Calculated properties

Formula  Space group  System  Method  Remark  Result
IGZO  P2/m, #10  missing gallium atom (v_Ga), cation-ordered structure, lowest-energy configuration for each charge state  DD-r²SCAN  not checked against measurements  minimum principal component of the elastic dipole tensor, charge state -3, Fermi level at the valence band maximum (positive for expansion) -1.9 eV; middle of the three eigenvalues of the elastic dipole P, charge state q = -3, Fermi level pinned at the VBM, P > 0 for expansion 9.7 eV; largest principal elastic dipole component, q = -3, Fermi level referenced to and set at the VBM (positive sign for lattice dilation) 16.1 eV
cation-deficient wurtzite AlN with 2.08% of cation sites vacant to compensate Hf on 6.25% of cation sites  -  (0001) film, -1% biaxial strain, one Al44Hf3N48 SQS  DFT-PBEsol  not checked against measurements  a-axis lattice parameter 3.116 Å; lattice constant c 5.037 Å
single adatom of Sb on a one-layer-thick MoS2 sheet  -  -  transition-state theory on rev-vdW-DF2  the same calculation in r2SCAN+rVV10 missed its lab check on barriers; the search for paths was incomplete; a saddle lies slightly off the traced path; assumes that the spin changes freely along the path; the prefactor is assumed, and may be tenfold off  rate constant k_hop(25 °C) per path, easiest direction 6.6e+09 s⁻¹; rate constant k_hop(100 °C) per path, easiest direction 3.3e+10 s⁻¹; rate constant k_hop(250 °C) per path, easiest direction 2.2e+11 s⁻¹; rate constant k_hop(400 °C) per path, easiest direction 6.7e+11 s⁻¹
CH2CH2I(ads) → CH2CHI(ads) + H(ads) on the Rh(111) surface  -  -  harmonic transition-state theory on RPBE//rev-vdW-DF2  only an estimate, as no saddle converged; a reactant or product has no intact minimum  log₁₀(k_−1/s⁻¹), reverse step, per site with θ = 1 for each reacting adsorbate, T = 300 °C 8.4
Hf5 In4 Rh2  Pbam, #55  r2SCAN cell and atomic positions, with b > a > c  r²SCAN with spin–orbit coupling + Boltzmann transport with a constant relaxation time  the same calculation in r2SCAN missed its lab check on Hall coefficients for a constant mean free path; the mean Hall coefficient's sign depends on the scattering that is assumed; may not be converged; so anisotropic that a polycrystal's value can lie far from the mean  ordinary R_H at 295 K (H ∥ a, low-field limit, negative if electron-like) -3.35 ×10⁻¹⁰ m³/C; ordinary low-field Hall coefficient R_H for B ∥ b at 295 K (negative for electrons) -1.41 ×10⁻¹⁰ m³/C; ordinary Hall coefficient R_0 in the low-field limit (T = 295 K, H ∥ c, negative for electrons) 15.8 ×10⁻¹⁰ m³/C; directionally averaged low-field Hall coefficient R_0 at T = 295 K 3.70 ×10⁻¹⁰ m³/C
hydroxylated rutile SnO2(110), with 4.7 terminal OH and 4.7 bridging OH per nm², after adsorbing 4.7 HF per nm²  -  simulation cell with a 1.29 nm² cross-section parallel to the surface  r²SCAN+rVV10  sensitive to the slab's thickness  back-bond scission count per cell 0.0
gaseous Zn(MeCp)  -  name: (methylcyclopentadienyl)zinc  CCSD(T)//ωB97X-D3(BJ)  not checked against measurements  vertical ionization potential 7.75 eV; adiabatic ionization energy (AIE) 7.37 eV; vertical electron affinity (VEA) 1.25 eV; adiabatic EA with rearrangement of the anion 1.70 eV; vertical electron detachment energy of the rearranged anion 2.78 eV
the reaction AlH2I* → AlH2* + I* on Al-terminated Al3Ta(110)  -  -  harmonic transition-state theory on rev-vdW-DF2  this method missed its lab check on barriers  decadic logarithm of the forward rate coefficient in s⁻¹ at 200 °C 7.9; decadic logarithm of the forward rate coefficient in s⁻¹ at 300 °C 8.8; decadic logarithm of the forward rate coefficient in s⁻¹ at 400 °C 9.5; log₁₀(k_−1/s⁻¹), reverse step, per site with θ = 1 for each reacting adsorbate, T = 300 °C 11.6; log10 of the reaction probability per gas-surface collision at 300 °C 0.0